Computed values

Compound & Space group & System & Functional & Mean atomic volume [Å³ per atom] \\
\hline
ScBiH2ClI3 & P3m1 & - & rVV10 & 24.6 \\
Sc2GeO4 & Fd-3m & at 4 GPa & PBEsol & 12.6 \\
Ag₂MgSiTe₄ & I-4 & - & PBEsol & 30.4 \\
Ga5Al2P3Sb4 & R3m & +3% biaxial strain in the (0001) plane & r²SCAN & 26.3 \\